Simulation summary

The (100) face of Ba3B6O11F2 (space group No. 4) (terminated by O over 2 Ba, from the bulk band edges) was studied in HSE06 hybrid DFT, where its ionization potential equals 5.9 eV.

Within HSE06 hybrid DFT, the (101) face of MgZnZrO4 (space group No. 74) (terminated by a half layer of Mg over Zn, from the bulk band edges) is found to have an ionization potential of 5.8 eV.

Within HSE06 hybrid DFT, the (101) face of AgHg2InS4 (space group No. 121) (terminated by a half layer of Ag over S, from the bulk band edges) is found to have an ionization potential of 6.3 eV.

Within r2SCAN meta-GGA, the (001) face of Th2N2Te (space group No. 139) (terminated by a half layer of Te over Th, from the bulk band edges) is found to have an ionization potential of 6.0 eV.

Within r²SCAN+rVV10, the (102) face of CuAlTe2 (space group No. 122) (terminated by CuAlTe2 over CuAlTe2, from the bulk band edges) is found to have an ionization potential of 5.0 eV.

Within r2SCAN meta-GGA, the (010) face of Ba(PF6)F (space group No. 2) (terminated by F over F and Ba, from the bulk band edges) is found to have an ionization potential of 8.2 eV.

Within HSE06 hybrid DFT, the (110) face of GaMoO4 (space group No. 109) (terminated by 2 O over GaMo, from the bulk band edges) is found to have an ionization potential of 7.0 eV.

Experimentally, GaN (P63mc) has an ionisation energy of 7.5 eV (p-type; sum of electron affinity and band gap). Within HSE06 hybrid DFT, the (21-30) face of wurtzite GaN (space group No. 186) (terminated by GaN over GaN, from the bulk band edges) is found to have an ionization potential of 6.5 eV.

The (001) surface of Hf3GeO8 (space group I-42m) (ending in 2 O over HfGe, from the bulk band edges) was studied in HSE06 hybrid DFT, where its ionization potential equals 8.8 eV.

Within HSE06 hybrid DFT, the (110) face of In3GaSb4 (space group No. 121) (terminated by Sb over 2 In, from the bulk band edges) is found to have an ionization potential of 4.8 eV.

The (101) face of Cu2AlBSe4 (space group No. 82) (terminated by Cu over Se, from the bulk band edges) was studied in HSE06 hybrid DFT, where its ionization potential equals 5.6 eV.

Within r²SCAN+rVV10, the (001) face of Ba2BS6 (space group No. 14) (terminated by Ba over S and S, from the bulk band edges) is found to have an ionization potential of 5.0 eV.

Within HSE06 hybrid DFT, the (111) face of BiAuOTe (space group No. 129) (terminated by a half layer of Au over Bi, from the bulk band edges) is found to have an ionization potential of 4.9 eV.

Within r²SCAN+rVV10, the (103) face of Ag3InGa2Se6 (space group No. 82) (terminated by 3 Ag over 2 Se, from the bulk band edges) is found to have an ionization potential of 5.5 eV.

Within HSE06 hybrid DFT, the (30-1) face of Mg2Ge2As3P (space group No. 5) (terminated by Mg2Ge2As3P over Mg2Ge2As3P, from the bulk band edges) is found to have an ionization potential of 5.5 eV.

Within r²SCAN+rVV10, the (010) face of RbHgSbSe3 (space group No. 14) (terminated by a half layer of Hg over RbSe, from the bulk band edges) is found to have an ionization potential of 4.1 eV.

Within r2SCAN meta-GGA, the (010) surface of Sr2VN3 (space group C2/c) (ending in 2 Sr over 2 N, from the bulk band edges) is found to have an ionization potential of 2.4 eV.

Within r2SCAN meta-GGA, the (10-2) face of Ba4Bi2O9 (space group No. 2) (terminated by O over 2 O, from the bulk band edges) is found to have an ionization potential of 4.5 eV.

The (100) face of GeSiS3 (space group No. 14) (terminated by S over Si, from the bulk band edges) was studied in r²SCAN+rVV10, where its ionization potential equals 6.1 eV.

Within HSE06 hybrid DFT, the (103) face of Ba2Mn2OSe2F2 (space group No. 139) (terminated by Se over F, from the bulk band edges) is found to have an ionization potential of 4.5 eV.

As measured, CuSbSe2 (Pnma) has an ionisation energy of 4.88 eV (hydrazine solution-processed film). Within HSE06 hybrid DFT, the (001) face of chalcostibite-type CuSbSe2 (terminated by Sb over Se, from the bulk band edges) is found to have an ionization potential of 4.9 eV.

Within r2SCAN meta-GGA, the (001) face of chalcopyrite MgSnP2 (terminated by a half layer of P over MgSn, from the bulk band edges) is found to have an ionization potential of 5.7 eV.

Within r2SCAN meta-GGA, the (01-12) face of Rb2PbCr2O8 (space group No. 166) (terminated by O over Rb, from the bulk band edges) is found to have an ionization potential of 6.2 eV.

As measured, In2O3 (Ia-3) has an ionisation energy of 8.15 eV. The (011) face of Rh2O3(III)-type In2O3 (terminated by a half layer of O over In (out of In2O), InO (out of In2O), a half layer of O and In, from the bulk band edges) was studied in r2SCAN meta-GGA, where its ionization potential equals 6.7 eV.

The (100) face of Ru2Si3 (space group No. 60) (terminated by Si over Si and Ru, from the bulk band edges) was studied in HSE06 hybrid DFT, where its ionization potential equals 5.2 eV.

The (100) face of Ba2NdBiO6 (space group No. 12) (terminated by O over 2 Ba, from the bulk band edges) was studied in r2SCAN meta-GGA (remark: 4f levels left out), where its ionization potential equals 4.5 eV.

The (110) face of CdAl4O7 (space group No. 15) (terminated by O over Al, from the bulk band edges) was studied in r2SCAN meta-GGA, where its ionization potential equals 7.0 eV.

Within HSE06 hybrid DFT, the (01-1) face of KGdMo2O8 (space group No. 2) (terminated by O over 2 O, from the bulk band edges) is found to have an ionization potential of 8.5 eV.

The (100) face of Ba4GeSiS8 (space group No. 26) (terminated by S over Ba2SiS2, from the bulk band edges) was studied in HSE06 hybrid DFT, where its ionization potential equals 6.3 eV.

Within r2SCAN meta-GGA, the (211) face of La3Bi5O12 (space group No. 217) (terminated by La2Bi2O over O, from the bulk band edges) is found to have an ionization potential of 5.1 eV.

Within HSE06 hybrid DFT, the (0001) face of BaTiV2O8 (space group No. 164) (terminated by a half layer of Ba over O, from the bulk band edges) is found to have an ionization potential of 6.3 eV.

The (010) face of V9S8 (space group No. 1) (terminated by 2 S over V, from the bulk band edges) was studied in r2SCAN meta-GGA, where its ionization potential equals 5.1 eV.